We ran r2SCAN on MnFeAs (Pnma) and found that its enthalpy of formation is -0.2 eV/atom.
We ran r2SCAN on TiTaMoMn (P4mm) and found that its mass per unit volume is 9.96 g/cc.
When Ca2Rh2Ge (Fdd2) is calculated with r2SCAN (remark: metallic, and in good metals electrons carry most of the heat), the K/μ is 2.66, the longitudinal wave velocity is 4.38 km/s, the shear wave velocity is 2.19 km/s, the average elastic wave velocity v<sub>m</sub> is 2.46 km/s, the Debye temperature θ<sub>D</sub> is 266 K and the glass limit of κ<sub>lat</sub> is 0.64 W m-1 K-1.
When MoSi2-type Zr2Pd (I4/mmm) is calculated with r2SCAN, the mean Bader atomic volume of zirconium is 17.6 Å3 and the mean Bader atomic volume of palladium is 23.5 Å3.
We ran r2SCAN+rVV10 shifted to the HSE06 gap on LuAgTe<sub>2</sub> (P-3m1) and found that its index of refraction at 589 nm for light polarized perpendicular to the c-axis is 4.29 and its c-axis refractive index at 589 nm is 4.21.
We ran r2SCAN on TiAl14 (P42/mnm) and found that its DOS at the Fermi level is 0.39 per eV per atom.
When Nb<sub>3</sub>W (Fm-3m) is calculated with r2SCAN, the ε″ (interband, 0.5 eV) is 30, the ε″ (interband, 0.75 eV) is 13, the ε″ (interband, 1 eV) is 12, the ε″ (interband, 1.25 eV) is 13, the ε″ (interband, 1.5 eV) is 17 and the ε″ (interband, 2 eV) is 20.
When Rb<sub>2</sub>InSb<sub>2</sub> (C2/m) is calculated with r2SCAN+rVV10, the DOS at the Fermi level is 0.28 per eV per atom.
When TlMgInCl<sub>6</sub> (P-31c) is calculated with r2SCAN+rVV10, the electron effective mass is 0.97 m_0.
We ran r2SCAN on Y<sub>3</sub>SbS<sub>6</sub> (Cmc2<sub>1</sub>) and found that its modulus of hydrostatic compression is 56.4 GPa.
We ran r2SCAN on Zn<sub>2</sub>MoO<sub>4</sub>(TeO<sub>3</sub>) (P2<sub>1</sub>) and found that its stiffness coefficient c<sub>11</sub> is 123 GPa, its stiffness coefficient c<sub>12</sub> is 39.5 GPa, its stiffness coefficient c<sub>13</sub> is 47.9 GPa, its stiffness coefficient c<sub>22</sub> is 57.0 GPa, its stiffness coefficient c<sub>23</sub> is 32.9 GPa and its stiffness coefficient c<sub>33</sub> is 92.4 GPa.
When La<sub>2</sub>Ir<sub>3</sub>Sn<sub>5</sub> (Cmc2<sub>1</sub>) is calculated with r2SCAN, the density of states at the Fermi level with spin-orbit coupling is 0.51 per eV per atom.
When La<sub>8</sub>CoAg<sub>2</sub> (C2/m) is calculated with r2SCAN, the enthalpy of formation is -0.1 eV/atom.
We ran r2SCAN on BaCu<sub>4</sub>Te<sub>3</sub> (Cmcm) and found that its Ba 5p electron count per atom (filled states) is 6.0, its occupied Ba 5p band centre relative to the VBM is -14.36 eV, its Cu 3d electron count per atom (filled states) is 9.8, its occupied Cu 3d band centre relative to the VBM is -3.06 eV, its Te 5s electron count per atom (filled states) is 1.8 and its occupied Te 5s band centre relative to the VBM is -12.10 eV.
When Cu<sub>2</sub>(PO<sub>4</sub>)F (C2/c) is calculated with r2SCAN, the Cu 3d electron count per atom (filled states) is 9.2, the occupied Cu 3d band centre relative to the VBM is -1.90 eV, the P 3p electron count per atom (filled states) is 1.0, the occupied P 3p band centre relative to the VBM is -6.17 eV, the O 2p electron count per atom (filled states) is 5.1 and the occupied O 2p band centre relative to the VBM is -4.03 eV.
We ran r2SCAN on Pd<sub>8</sub>SbSe<sub>2</sub> (C2/m) and found that its ε″ (interband, 3 eV) is 11 and its ε″ (interband, 5 eV) is 5.3.
We ran r2SCAN+rVV10 on SrBiSb (Cmcm) and found that its mean Bader atomic volume of strontium is 20.2 Å3, its mean Bader atomic volume of bismuth is 37.7 Å3 and its mean Bader atomic volume of antimony is 38.7 Å3.
When SrPd<sub>3</sub>Ag<sub>2</sub> (P6/mmm) is calculated with r2SCAN, the modulus of the palladium nuclear quadrupole coupling e²Qq/h is 89.7 MHz, the highest ν<sub>NQR</sub>(Pd) is 23.9 MHz, the EFG V<sub>zz</sub> (Ag) is -11.6 ×10²¹ V/m² and the Ag-site field-gradient asymmetry parameter is 0.00.
When Ca2MgCl6 (C2/m) is calculated with r2SCAN+rVV10, the mean Bader atomic volume of calcium is 13.0 Å3, the mean Bader atomic volume of magnesium is 5.7 Å3 and the mean Bader atomic volume of chlorine is 33.3 Å3.
When LiAgFeBr<sub>5</sub> (C2/c) is calculated with r2SCAN+U+rVV10 shifted to the HSE06 gap, the calculated absorption threshold measured from the band-gap energy is 0.04 eV, the E<sub>onset</sub> (direct absorption, α = 10/μm) is 2.65 eV, the α<sub>dir</sub>(589 nm) is 0.00 per μm and the ideal solar conversion efficiency of a 0.5 micron thick PV cell without phonon-assisted absorption is 11.3 %.
When CaYZn2Al2 (P-3m1) is calculated with r2SCAN, the modulus of the aluminum nuclear quadrupole coupling e²Qq/h is 10.6 MHz and the highest ν<sub>NQR</sub>(Al) is 3.18 MHz.
We ran r2SCAN on CaAgIn3 (I4mm) and found that its unscreened Drude plasma energy is 5.42 eV, its minimum Drude plasma frequency over polarization directions is 3.25 eV, its lowest bulk plasmon energy is 10.99 eV, its Q<sub>LSP</sub> (−ε′/ε″) at 633 nm is 0.19, its solar absorptance at zero transmittance is 36 % and its visible transmittance T<sub>vis</sub> at a film thickness of 10 nm is 17 %.
We ran r2SCAN on CrFeB (Ima2) and found that its relative change in magnetic moment per unit volumetric strain, (dM/M)/(dV/V) is 2.87 and its modulus of hydrostatic compression is 211 GPa.
When Ti<sub>2</sub>ReZn (P4/mmm) is calculated with r2SCAN, the first-neighbor distance r(Ti–Re) is 2.67 Å and the first-neighbor distance r(Ti–Zn) is 2.74 Å.